Computed values

At the TASK level, an O vacancy near the interface of orthorhombic HfO2(100) on amorphous SiO2 (1.8 Å into the orthorhombic HfO2 from interface 1, at a site bonded to 3 Hf) (remark: one site in one model; the defect moves or rebonds away from this site; the same calculation in HSE06 missed its lab check) shows a trap energy above the o-HfO2 valence band maximum, +2/0 transition of 4.58 eV.

At the RPBE//rev-vdW-DF2 level, N2O(ads) → NO(ads) + N(ads) on Mo(110) at an O precoverage of 10.7 nm⁻² (slab cell with a surface area of 1.12 nm²) (remark: the layer has a lower arrangement that the search missed; the barrier may be far too high, as the path may not begin at the reactant's lowest pose; the layer rearranges into a higher form than its reference, and a lower one may exist; the barrier may be far too high, as the top wasn't joined to the reactant; no saddle, as the path falls straight to the products) shows an apparent barrier along the proposed path, referenced to the gas-phase reactant of 0.01 eV.

At the PBEsol on rescaled r2SCAN geometries level, the point defect C_i in TiN [#225] (most stable configuration, C chemical potential from CH4 (reactant) and H2 (product)) (remark: not checked against measurements) shows a solution energy E_sol excluding zero-point energy of 7.03 eV and a solution energy including r2SCAN zero-point energy of 6.50 eV.

At the optB88-vdW//rev-vdW-DF2 level, MoO2Br2 on Si-terminated Mo5Si3(110) (remark: the same calculation in rev-vdW-DF2 missed its lab check) shows an adsorption energy ΔE_ads (exothermic negative) of -2.85 eV and a formation energy (reference phases: Mo(s), HBr(g), H2O(g), H2(g)) of -3.82 eV.

At the r2SCAN+rVV10 level, a surface Si atom (bonded to 4 N, and to N of the adsorbate; 1.4 Å below the adsorbate-free surface's top heavy atom) beside intact adsorbed Hf(NMe2)4 on amorphous Si3N4 surface with F and NH densities of 4.3 and 4.3 nm⁻², respectively (θ = 0.86 nm⁻²) (remark: one small patch, and a learned potential made the glass; the surface is metastable, as it has a lower form) shows a d_min(Si–N) of 1.80 Å, a maximum bond distance r_max(Si–N) of 1.93 Å and a r(Si_surf–N_ads) of 1.96 Å.

At the r2SCAN molecular dynamics level, the recoil ejection of Cl from the surface of α-quartz SiO2(0001) with 9.7 nm⁻² of geminal silanols and 4.2 nm⁻² of added HCl (kick along the outward normal to the Cl atom, which has no covalent bonds to the surface and lies 1.03 Å below the highest atom, 1.44 nm² cell at 0 K, one trajectory after a recoil of 2.07 eV, the departing fragment being the kicked atoms with any ligands that hung on them, less any that have broken away) (remark: may be off, as the trajectory didn't conserve energy well) shows a force opposing the fragment's departure at 16.3 fs of 0.78 eV/Å, a force opposing the fragment's departure at 32.8 fs of 0.61 eV/Å, a force opposing the fragment's departure at 52.3 fs of 0.63 eV/Å, a force opposing the fragment's departure at 73.3 fs of 0.67 eV/Å, a force opposing the fragment's departure at 98.8 fs of 0.37 eV/Å and a force opposing the fragment's departure at 125.8 fs of 0.04 eV/Å.

At the r2SCAN meta-GGA level, Pt migration by the vacancy mechanism in Ni3Si [Pm-3m] (on Ni's site, paired with a vacancy of Ni) shows a Q_B(Pt, TS) from Bader charge analysis of -1.02 e, a μ(Pt) at the transition state of 0.03 μ_B, a transition-state relaxation volume of 5.1 Å³, a minimum Pt-Ni distance at the transition state of 2.50 Å and a minimum Pt-Si distance at the transition state of 2.50 Å.

According to r2SCAN on r2SCAN+rVV10 geometries, an N atom (in C4H12N2Ti; bonded to 2 C and Ti) of the adsorbed product of the step Ti(NMe2)3* → Ti(NMe2)2* + NMe2* (earlier: Ti(NMe2)4 dissociates at its bond to NMe2) on bare W(110) (coverage 0.88 per nm²) (remark: the product may have lower forms; the hole is probably overscreened in this small cell) has a final-state Bader charge of N, including the core-hole charge of -1.19 e and a Bader electrons gained by the adsorbate upon core-hole creation (overestimates the charge transfer) of 0.80.

According to GGA-PBEsol, a perfect crystal of C11b WSi2 (tensile test along the (112) normal at 0 K with fixed in-plane lattice parameters and no shear, slip prevented by using the smallest cell, tension taken as positive) has a normal component of stress at 15.75% extension of 36.4 GPa, a normal component of stress at 16.5% extension of 36.3 GPa, a normal component of stress at 18% extension of 35.6 GPa, a normal component of stress at 21% extension of 32.9 GPa and a normal component of stress at 24% extension of 30.3 GPa.

According to rev-vdW-DF2 on r2SCAN+rVV10 geometries, the reaction Si-C + CH3OH → Si-OCH3 + H-C of one molecule with one Si-C bond in amorphous SiOCN (hydrogen content 11 at.%, cell composition Si40O40N18C10H14) (site picked for a low transition state and a low product: 1.98 Å bond, attacked Si coordinated by 2 O, 1 N and 1 C, leaving C coordinated by 2 H and 2 Si at 97°, 109°, 140° to the bond) (remark: not checked against measurements; the glass is a bond-switching model) has an E(pre-reaction complex) − E(empty glass) − E(free molecule) of 0.51 eV.

At the r2SCAN + Landauer transport level, the fcc Cu Σ5(001) twist GB with Ti solute (substitutional (Cu replaced), solute loading 3.13 atoms per nm²) (remark: this method missed its lab check on pure metals' clean boundaries; what a magnetic solute adds depends strongly on the functional; the functionals differ on the solute's moment; may not be converged) shows an AR_↑ of 1.90 fΩ m² and a spin-down resistance-area product of 0.994 fΩ m².

According to ωB97M-V//r2SCAN+rVV10, F2 adsorbed on chlorinated rutile TiO2(110), with 2.6 terminal Cl and 2.6 bridging Cl per nm² (coverage 0.87 per nm², reacted: split into 2 × F (on Ti), 1 F-F bond opened) (remark: not checked against measurements; depends on the slab's thickness; other products may be lower) has a reaction energy for chemisorption from the gas, with reaction at the surface (negative = exothermic) of -5.19 eV.

At the HSE06 hybrid DFT level, the Sr_Hf-N_O associate in monoclinic HfO2 (charge +2, spin 1/2, on the O site with 3 Hf at a mean 2.08 Å, about C1 symmetry, nucleus: Hf with 7 O at 2.03 to 2.36 Å, 3.24 Å from the atom with the most spin) (remark: the isotropic part lacks core polarization) shows an isotropic component of the ¹⁷⁷Hf hyperfine tensor of 17.1 MHz and an axial part (A∥ − A_iso)/2 of the ¹⁷⁷Hf hyperfine tensor of 1.83 MHz.

According to B3LYP-D4/C-PCM with no outer waters, aqueous [Fe(C7H4O3)(H2O)4]⁺ (octahedral, sextet, ligand bound by 1 carboxyl O and 1 phenolic O; ligand, in any protonation state: salicylate) has an O–H bond length for the most positively charged H of 0.972 Å, a zero point energy E_ZP of 513.0 kJ mol⁻¹ and a CN(Fe) of 6.

According to r2SCAN+rVV10, the reaction Si-H + CH3OH → Si-OCH3 + H2 of one molecule with one Si-H bond in a-SiC:H with 42 at.% H (modeled as Si40C44H60) (attack at Si bearing 1 H and 3 C, leaving H attached to 1 Si, at one 1.49 Å bond selected for a low-energy TS) (remark: barely checked against measurements; the glass is a bond-switching model; probably about 0.2 eV too low, to judge by coupled cluster on molecules) has an E_TS (vs. free gas + empty glass) of 1.08 eV and a reaction barrier measured from the molecule's most stable state beside the bond of 1.52 eV.

According to harmonic transition-state theory on RPBE//rev-vdW-DF2, the reaction of adsorbed RhCl(PF3)2 with adsorbed Al(CH3)2 to form adsorbed Al(CH3)2Cl and Rh(PF3)2 on Rh(100) (remark: a ligand is bound by another atom than usual) has a common logarithm of the rate constant of the back reaction in s⁻¹ per site, at 300 °C and unit coverages of 13.0.